r2SCAN predicts that TaMo5 (space group P2/m) has a lattice parameter a of 4.480 Å, a lattice parameter b of 4.486 Å, a unit-cell parameter c of 5.269 Å, a D_calc of 11.45 g/cc, a mean nearest-neighbor separation of 2.735 Å and a Ta–neighbour distance averaged over the 8 closest atoms of 2.758 Å.